When a neutral As vacancy defect in Hf6PdAs2 in P31m, No. 157 (27-atom cell, from the pure elements) is calculated with hybrid DFT (HSE06) (remark: doubtful: it includes the strain energy of another functional's geometry), the formation energy is 5.01 eV.

We ran r2SCAN+SOC on neutral interstitial B in HfPt9Zn2 in P4/mmm, No. 123 (24-atom cell, from the pure elements) (remark: doubtful: it includes the strain energy of another functional's geometry) and found that its formation energy is -0.08 eV.

When a neutral N-on-S antisite in Sc4SnN2S in P-6m2, No. 187 (32-atom cell, from the pure elements) is calculated with DFT (PBEsol), the formation energy is 1.54 eV.

We ran hybrid DFT (HSE06) on a neutral S self-interstitial in Cd5ZnSTe5 in Pmm2, No. 25 (24-atom cell, from the pure elements) and found that its formation energy is 1.04 eV.

When neutral interstitial O in La4Zn2In in R-3m, No. 166 (28-atom cell, from the pure elements) is calculated with SevenNet-l3i5 (machine-learned potential), the formation energy is -5.25 eV.

When neutral interstitial N in Pd12NiSn3 in P4/mmm, No. 123 (32-atom cell, from the pure elements) is calculated with r2SCAN+rVV10, the formation energy is 0.66 eV.

We ran AM05 on a neutral Te vacancy in PtGeTe in Pca21 (24-atom cell, from the pure elements) (remark: doubtful: it includes the strain energy of another functional's geometry) and found that its formation energy is 2.30 eV.

We ran DFT (PBEsol) on a neutral Hf vacancy (site 2 of 2) in Cu4Hf3Sn4 in I-42m (33-atom cell, from the pure elements) and found that its formation energy is 2.88 eV.

We ran DFT (r2SCAN) on a neutral Cr vacancy defect in Mo2CrIr5 in Amm2, No. 38 (32-atom cell, from the pure elements) and found that its formation energy is 2.15 eV.

When a neutral C vacancy defect (next to 3 Si and 1 W) in WSi2C3 in P3m1, No. 156 (24-atom cell, from the pure elements) is calculated with DFT-LDA (remark: doubtful: it includes the strain energy of another functional's geometry), the formation energy is 1.97 eV.

When a neutral Ga vacancy in Sc3GaN4 in C2/m (32-atom cell, from the pure elements) is calculated with DFT-LDA (remark: doubtful: it includes the strain energy of another functional's geometry), the formation energy is 5.69 eV.

When a neutral Ti-on-Ge antisite (next to 2 Ge and 8 Mo) in Ti2Mo8Ge3Si3 in P1, No. 1 (32-atom cell, from the pure elements) is calculated with hybrid DFT (HSE06) (remark: doubtful: it includes the strain energy of another functional's geometry), the formation energy is 0.75 eV.

When neutral interstitial H in KTaO3 in Cmmm, No. 65 (30-atom cell, from the pure elements) is calculated with hybrid DFT (HSE06) (remark: doubtful: it includes the strain energy of another functional's geometry), the formation energy is 1.39 eV.

We ran WC on a neutral Ga-on-Nb antisite in Nb2Ga3Al3 in P-4m2, No. 115 (32-atom cell, from the pure elements) (remark: doubtful: it includes the strain energy of another functional's geometry) and found that its formation energy is 2.99 eV.

When a neutral O vacancy defect (site 1 of 3) in Ag6Mo2O7F3Cl in P3m1, No. 156 (38-atom cell, from the pure elements) is calculated with DFT-LDA (remark: doubtful: it includes the strain energy of another functional's geometry), the formation energy is 3.32 eV.

When a neutral Ti vacancy defect (next to 4 C and 2 O) in Ti4C3O in Cmmm, No. 65 (32-atom cell, from the pure elements) is calculated with vdW-DF3-opt2 (remark: doubtful: it includes the strain energy of another functional's geometry), the formation energy is 5.17 eV.

When a neutral Pd vacancy defect (site 1 of 5) in CrPd14Ga in P4/mmm, No. 123 (32-atom cell, from the pure elements) is calculated with DFT (r2SCAN), the formation energy is 1.35 eV.

We ran DFT (r2SCAN) on neutral interstitial B in PdCuSn4 in Fmmm, No. 69 (24-atom cell, from the pure elements) (remark: doubtful) and found that its formation energy is 2.41 eV.

When a neutral Sn-on-S antisite (next to 4 Hg and 2 Sn) in Sn2HgS3 in I4/mmm, No. 139 (30-atom cell, from the pure elements) is calculated with hybrid DFT (HSE06) (remark: doubtful: it includes the strain energy of another functional's geometry), the formation energy is -0.32 eV.

We ran DFT (r2SCAN) on a neutral Co-on-Al antisite in Co3Ga2Al in P4/mmm (24-atom cell, from the pure elements) (remark: doubtful: it includes the strain energy of another functional's geometry) and found that its formation energy is 1.01 eV.

We ran r2SCAN+D3(BJ)-ATM on a neutral O vacancy defect (6-fold site) in Ba2CuWO6 in I4/mmm, No. 139 (30-atom cell, from the pure elements) (remark: doubtful: it includes the strain energy of another functional's geometry) and found that its formation energy is 3.38 eV.

When a neutral Ga vacancy (site 1 of 2) in SrPd2Ga in R-3m (48-atom cell, from the pure elements) is calculated with r2SCAN+D3(BJ)-ATM, the formation energy is 2.20 eV.

When a neutral Ag vacancy defect (site 3 of 3) in Pt2Ag3 in P2/m, No. 10 (30-atom cell, Pt-rich) is calculated with hybrid DFT (HSE06) (remark: doubtful: it includes the strain energy of another functional's geometry), the formation energy is 0.97 eV.

We ran optPBE-vdW on a neutral Se vacancy defect (site 1 of 5) in SnGe7Se7Te in Pmm2, No. 25 (32-atom cell, from the pure elements) (remark: doubtful: it includes the strain energy of another functional's geometry) and found that its formation energy is 2.55 eV.